DFT results

At the PBE+D3(BJ) level, Cl substituting for Te in WTiS2Te2 [P-6m2] (12.5% Cl) shows a DOS within ~0.4 eV of E_F of 0.468 states/eV per atom, a spin polarisation near the Fermi level of 2.98 %, a total magnetization of the cell of 1.01 μ_B and a maximum local spin moment of 0.162 μ_B.

According to r²SCAN, indium replacing titanium (InTi) (site 1 of 2) in HfZrTi2O8 [Pmm2] (1 in 4) has a computed maximum bandgap in the neighbourhood of the Fermi energy of 1.790 eV and a computed energy of the lowest unoccupied state relative to the highest occupied state of 0.000 eV.